DFT results

PBEsol predicts that the band of the rock of SiH3 bonded to Si (2 modes per cell) at the reacting site after the step Si2H6(g) → Si2H5* + H* (at neighbouring atoms of two dimers in one row (bare Si and bare Ge)) on (2×1) reconstruction of clean Si(001) (cell covering 2.4 square nanometres) (remark: not checked against measurements; the product may have lower forms) has an infrared intensity (per cell, field normal to the surface) of 2.8 km/mol. PBEsol predicts that the band of the bend of NH bonded to Hf and N (mixed with the Hf-N stretch of NH bonded to Hf and N; the lower in wavenumber of 2 such; one mode per cell) at the reacting site after the step O-HfCl3* + N2H4 → O-HfCl2(NHNH2)* + HCl (earlier: HfCl4 binds at O-H and loses Cl as HCl) on α-cristobalite SiO2(101) surface with 4.9 single silanol groups per nm² (cell covering 1.6 square nanometres) (remark: not checked against measurements; the product may have lower forms; less sure, as it couples to atoms that were held; rough, from few k-points) has an infrared intensity (per cell, summed over both in-plane directions) of 160 km/mol.